Computed values

amorphous Ta70Si12Zr12Ti6 oxide | r2SCAN+rVV10 (remark: a learned potential made the glass) | mass per unit volume 6.486 g/cm³ | modulus of elasticity in tension 90.795 GPa | mean number of nearest neighbours around a cation 5.533 | bond length averaged over all bonds 1.948 angstrom | formation energy relative to the pure elements -3.088 eV atom⁻¹
amorphous In61Zn39 oxide | r2SCAN+rVV10 (remark: a learned potential made the glass) | high-frequency dielectric constant 4.52 | static dielectric constant κ 14.7
a-O₀.₆₂₅Al₀.₂₅Hf₀.₁₂₅, Nᵢ center, mean of the individual site values | HSE06 (remark: this method failed its lab check; a learned potential made the glass) | effective correlation energy U_eff at q = 0 0.47 eV | effective correlation energy U_eff at q = -1 1.20 eV | effective correlation energy U_eff at q = -2 -0.75 eV
a-B₃₅C₂₅O₉Si₃₁ (density 2.072 g/cm³) | r2SCAN+rVV10 (remark: a learned potential made the glass) | modulus of elasticity in tension 129.193 GPa | bond length averaged over all bonds 1.847 angstrom | formation energy relative to the pure elements 0.000 eV atom⁻¹ | hydrostatic pressure -4.673 GPa
a-As₂₃Se₇₇ | r2SCAN+rVV10 (remark: a learned potential made the glass; this method failed its lab check; its conductivities tend to be low) | κ_AF(600 K) 0.140 W/m·K
amorphous In47Zn27Zr16Ga10 oxide | r2SCAN+rVV10 (remark: a learned potential made the glass) | mean Born charge of Ga 2.93 e | mean Born charge of In 3.29 e | mean Born charge of O -2.22 e | mean Born charge of Zn 2.18 e | mean Born charge of Zr 4.96 e
a-Hf₀.₅₃La₀.₃₈Zr₀.₀₉O₁.₈₁ | r2SCAN+rVV10 (remark: a learned potential made the glass; this method failed its lab check; its conductivities tend to be low) | Allen–Feldman (AF) thermal conductivity at T = 300 K 0.783 W/m·K | α(300 K) 0.332 mm²/s
a-LaAlZrOxNy (La:Al:Zr = 51:34:15, O:N = 84:16) | r2SCAN+rVV10 (remark: a learned potential made the glass; this method failed its lab check; its conductivities tend to be low) | Allen–Feldman (AF) thermal conductivity at T = 300 K 0.741 W/m·K | α(300 K) 0.349 mm²/s
a-As₁₈Ge₂₁Se₁₄Te₄₇ | r2SCAN+rVV10 (remark: a learned potential made the glass) | mass per unit volume 5.115 g/cm³ | modulus of elasticity in tension 20.869 GPa | mean number of nearest neighbours 2.620 | bond length averaged over all bonds 2.583 angstrom | formation energy relative to the pure elements 0.021 eV atom⁻¹
amorphous Si73Y27 oxide | r²SCAN (remark: a learned potential made the glass) | energy of formation (E_form) -3.130 eV atom⁻¹
a-Ge₃₇S₅₀Se₁₃ | r2SCAN+rVV10 (remark: a learned potential made the glass) | harmonic vibrational heat capacity per unit mass at 100 K 0.257 kJ/(kg K) | harmonic vibrational heat capacity per unit mass at 150 K 0.332 kJ/(kg K) | harmonic vibrational heat capacity per unit mass at 200 K 0.378 kJ/(kg K) | harmonic vibrational heat capacity per unit mass at 250 K 0.405 kJ/(kg K) | harmonic vibrational heat capacity per unit mass at 300 K 0.422 kJ/(kg K) | harmonic vibrational heat capacity per unit mass at 400 K 0.441 kJ/(kg K)
a-Ge₂₀S₃₂Se₄₈ | r2SCAN with HSE06's shift (remark: a learned potential made the glass; this method failed a lab check: Tauc gap, between like materials) | calculated E_Tauc 1.798 eV